Compound & Case & Functional & Remark & Maximum recoil energy of any Si target atom [eV] & Maximum recoil energy of any O target atom [eV] & Maximum recoil energy of any H target atom [eV] \\
\hline
α-quartz SiO$_{2}$(0001) with 9.7 geminal silanols per nm² & one impact of a neutral 50 eV Ar atom, incident along the normal, aimed at a point 0.1 Å from the highest Si atom, on a line that passes 1.36 Å from O at the top and 1.42 Å from O 0.2 Å below the top, slab at 0 K & r2SCAN molecular dynamics & the total energy wasn't well conserved; one trajectory, not a mean & 13.81 & 7.26 & 0.96 \\